DFT results

Formula	Symmetry	Case	Functional	Remark	Result
molybdenum trioxide-II	-	two-dimensional structure, 2 layers	vdW-DF-C09	-	electron band mass 0.66 m₀
NbC	-	(001) film, about 9 Å thick, with In for the outermost Nb	GGA-PBEsol	-	work function 3.6 eV
titanium ditelluride (001)	Fd-3m, #227	10.8 Å film	GGA-PBE	doubtful	density of electronic states g(E) within roughly 0.2 eV on either side of the Fermi level 0.303 states/eV per atom
BiSb3STe5	Cm, #8	two-dimensional structure, 1 layer	PBE+D3(BJ)	-	ΔH_f 0.1 eV/atom
CrSiS3	-	sheet	DFT-LDA	not the ground state; doubtful: it includes the strain energy of another functional's geometry	ΔH_f -0.7 eV/atom
ZrRuP	Pnma	O substituting for P, 25% O	GGA-PBEsol	-	density of electronic states g(E) within roughly 0.4 eV on either side of the Fermi level 0.631 states/eV per atom
SnSSe	Cm, #8	-	PBE+D3(BJ)	-	cell length a 13.57 Å; length of lattice vector b 3.753 Å; cell length c 8.741 Å; volumetric mass density 5.290 g/cm^3; mean nearest-neighbor separation 2.622 Å; interaxial angle β in the conventional cell 103.6 degrees
SnBiSbS4	-	neutral antisite Bi on the Sb sublattice in a sheet, 28-atom cell, from the pure elements	r²SCAN	-	defect formation enthalpy ΔH_f -0.5 eV
Hg6ZnSeTe6	R3m, #160	P atom occupying a Te lattice site (site 3 of 6), 16.7% P	PBE+U	doubtful	total magnetic moment per cell 0.001 μ_B; largest local spin magnetic moment μ_spin 0.000 μ_B
thortveitite-type indium disilicate	-	-	HSE06@PBE	-	calculated largest E_g near the Fermi energy 4.656 eV; calculated ε(lowest unoccupied) − ε(highest occupied) 4.656 eV
TaSnS2Se2	Pm	sheet, 2 layers	r2SCAN+D3(BJ)-ATM+SOC	-	density of electronic states g(E) within roughly 0.2 eV on either side of the Fermi level 0.391 states/eV per atom
CrB-type tantalum monoboride	-	-	r²SCAN	-	density of electronic states g(E) within roughly 0.2 eV on either side of the Fermi level 0.200 states/eV per atom; average Fermi velocity 6.616 10⁵ m/s